DFT results

Task: estimate the r2SCAN result for a Zn atom (bonded to 4 O; 3.49 Å from the defect) at interstitial H (charge -1; as H on metal; nearest metals Zn at 1.7 Å, Zn at 1.7 Å, Zn at 2.2 Å, Zn at 2.8 Å and Zn at 3.4 Å) in amorphous Ga-Zn oxide (Ga:Zn = 1:5) (remark: such values missed their lab check; a learned potential made the glass; usually not the lowest form at this charge; the sign means little, as η is near 1).
Answer: ⁶⁷Zn quadrupolar coupling constant C_Q 19.4 MHz and ηQ 0.96

Q: What does HSE06 on r2SCAN geometries give for a Zn atom (bonded to 5 O at 1.99 to 2.16 Å) in amorphous In-Zn oxide (In:Zn = 1:5) (defect-free, quenched sample 5) (remark: such values missed their lab check; a learned potential made the glass; the sign means little, as η is near 1)?
A: The ⁶⁷Zn quadrupolar coupling constant C_Q is -11.5 MHz.

Task: estimate the r2SCAN result for a Zn atom (bonded to 3 O and 1 H; to 4 O without the defect; 1.94 Å from the defect) at an O vacancy holding two H (charge +2; as one H on metal and a hydroxyl; the missing O was bonded to 1 In and 3 Zn; nearest metals Zn at 1.9 Å, Zn at 2.0 Å, In at 2.2 Å, Zn at 2.2 Å and Zn at 2.8 Å) in amorphous InZnO_x (In/Zn = 1/2) (remark: such values missed their lab check; a learned potential made the glass).
Answer: ⁶⁷Zn quadrupolar coupling constant C_Q 36.6 MHz and ηQ 0.83

Q: What does r2SCAN give for a Zn atom (bonded to 4 O; 3.94 Å from the defect) at an O vacancy holding one H (charge -1; as H on metal; the missing O was bonded to 2 Ga and 1 Zn; nearest metals Zn at 1.8 Å, Ga at 1.9 Å, Ga at 2.1 Å, Zn at 2.7 Å and Ga at 3.4 Å) in amorphous GaZnO_x (Ga/Zn = 1/2) (remark: such values missed their lab check; a learned potential made the glass; metals trap two of the electrons, and in HSE06 such forms are almost never as stable as charge +1)?
A: The ⁶⁷Zn quadrupolar coupling constant C_Q is 31.4 MHz and the ηQ is 0.28.